Simulation summary

We ran PBEsol+U, on the crystal relaxed again in that, with a U of 3.9 eV on Mn on TbMnO3 (Pnma) (remark: the highest polar mode's) and found that its ν_TO(Γ) is 577 cm^-1.
We ran r2SCAN-L on KF (Fm-3m) and found that its ν_TO(Γ) is 192 cm^-1. Experiment gives it a zone-centre TO phonon of 190 cm⁻¹ (cubic).
When perovskite potassium trifluorocobaltate(II) is calculated with r2SCAN+D3 (remark: the highest polar mode's), the ν_TO(Γ) is 450 cm^-1.
When pyrochlore yttrium dititanate is calculated with r2SCANh (remark: the highest polar mode's), the ν_TO(Γ) is 555 cm^-1.
We ran r2SCAN+D3 on huanzalaite (magnesium wolframate) (remark: the highest polar mode's) and found that its ν_TO(Γ) is 880 cm^-1.
When zincblende copper monochloride (F4̄3m, cubic) is calculated with BLYP, the ν_TO(Γ) is 101 cm^-1. In the lab, it shows a zone-centre TO phonon of 172 cm⁻¹ (zincblende).
We ran r2SCAN+D4 on scheelite-type calcium wolframate (remark: the highest polar mode's) and found that its ν_TO(Γ) is 794 cm^-1.
We ran B3LYP on anatase titanium(IV) oxide (remark: the highest polar mode's) and found that its ν_TO(Γ) is 411 cm^-1.
When zincblende aluminium antimonide is calculated with r2SCAN+D3, the ν_TO(Γ) is 319 cm^-1. Measurements on it find a zone-centre TO phonon of 319 cm⁻¹ (zincblende).
When rocksalt rubidium chloride (Fm3̄m, cubic) is calculated with AM05, the ν_TO(Γ) is 99.1 cm^-1. When RbCl (Fm-3m) is measured, the zone-centre TO phonon is 116 cm⁻¹ (infrared reflectivity oscillator fit).
We ran revPBE+D3 on xenotime erbium(III) phosphate (remark: the highest polar mode's) and found that its ν_TO(Γ) is 1032 cm^-1.
When potassium metatantalate (Pm3̄m, cubic) is calculated with vdW-DF-cx (remark: the highest polar mode's), the ν_TO(Γ) is 532 cm^-1.
We ran r2SCAN0 on rocksalt europium monotelluride and found that its ν_TO(Γ) is 104 cm^-1. When EuTe (Fm-3m) is measured, the zone-centre TO phonon is 111.7 cm⁻¹ (2 K, IR measurements).
We ran PBE+D3 on pyrope (Al₂Mg₃Si₃O₁₂) (remark: the highest polar mode's) and found that its ν_TO(Γ) is 949 cm^-1.
When B2 thallium monobromide is calculated with rev-vdW-DF2, the ν_TO(Γ) is 41.3 cm^-1. In experiments on TlBr (Pm-3m), the zone-centre TO phonon is 43 cm⁻¹ (infrared reflectivity oscillator fit).
We ran r2SCAN+D3 on gahnite (zinc aluminate) (remark: the highest polar mode's) and found that its ν_TO(Γ) is 666 cm^-1.
When 2H-SnS2 (P-3m1) is calculated with r2SCAN0 (remark: the highest polar mode's), the ν_TO(Γ) is 359 cm^-1.
When cubic chromium(III) nitride is calculated with B3LYP, the ν_TO(Γ) is 365 cm^-1.
When zincblende zinc monosulfide is calculated with LAK, the ν_TO(Γ) is 270 cm^-1. Experimentally, it has a zone-centre TO phonon of 274 cm⁻¹ (zincblende, 298 K, Raman scattering).
We ran optB88-vdW on zinc-blende GaAs (F-43m) and found that its ν_TO(Γ) is 252 cm^-1. Measurements on it find a zone-centre TO phonon of 269 cm⁻¹ (300 K, Raman).
When tetragonal bismuth(III) oxychloride is calculated with revPBE (remark: it relaxed far from the starting structure; the highest polar mode's), the ν_TO(Γ) is 484 cm^-1.
When CsCl-type thallium monoiodide (Pm3̄m, cubic) is calculated with PET-MAD, harmonic, on a structure that the potential relaxed and DFT didn't, the ν_TO(Γ) is 25.1 cm^-1. As measured, TlI (Pm-3m) has a zone-centre TO phonon of 52 cm⁻¹ (CsCl type).
We ran r2SCAN0 on zinc-blende CdTe (F-43m) and found that its ν_TO(Γ) is 138 cm^-1. In the lab, it shows a zone-centre TO phonon of 140 cm⁻¹ (zincblende, 300 K, FIR reflectivity and Raman).
When rocksalt titanium(III) nitride (Fm3̄m, cubic) is calculated with rev-vdW-DF2, the ν_TO(Γ) is 526 cm^-1.